At the r2SCAN+rVV10 level, Y6TeSe5 [C2/m] shows a wavelength (dip in reflectance) of 400 nm and a reflectance (dip in reflectance) of 8 %.